Computed values

1. intermetallic CaRh₂GaSn (P4/nmm, tetragonal), Sn-119 Mossbauer data: DFT (r2SCAN) chemical isomer shift of tin relative to SnO₂ or CaSnO₃ 1.65 mm/s, quadrupole splitting ΔEQ of Sn 0.53 mm/s, electric field gradient Vzz at Sn -6.44 ×10²¹ V/m², η of the EFG at Sn 0.00
2. Sr2AgGe (Fm-3m): DFT (r2SCAN) average Bader volume of Sr 20.4 Å³, average Bader volume of Ag 33.2 Å³, average Bader volume of Ge 40.1 Å³
3. NiCo₂Se₆ (nickel cobalt selenide) (C2/m, monoclinic): r2SCAN+rVV10 average interband dielectric loss factor ε″ over the 800–2500 nm band 23
4. Y2IrZnC (P4/mmm): DFT (r2SCAN) reflectance at a wavelength of 450 nm 47 %, reflectance at a wavelength of 550 nm 47 %, reflectance at a wavelength of 633 nm 51 %, reflectance at a wavelength of 650 nm 51 %